Simulation summary

crystal & space group & system & functional & remark & result \\
\hline
4H-carborundum & P6$_{3}$mc & pair made of B substituting for Si and B substituting for Si & HSE & shallow levels aren't counted & highest stable charge state q$_{max}$ 0 e; most negative thermodynamically stable charge state -2 e \\
monoclinic HfO2 & P21/c & Al on Hf's site next to S on O's site & HSE & Al_Hf–S_O(+7) has rearranged away from the named sites; the host may rearrange around Al_Hf–S_O(+7); Al_Hf–S_O(+7) may not be converged; a level of Al_Hf–S_O may be missing; shallow levels aren't counted & highest stable charge state q$_{max}$ 7 e \\
Si (elemental silicon) & - & pair made of a substitutional Sb dopant and a substitutional Zn dopant & HSE & shallow levels aren't counted & highest stable charge state q$_{max}$ 0 e; most negative thermodynamically stable charge state -1 e \\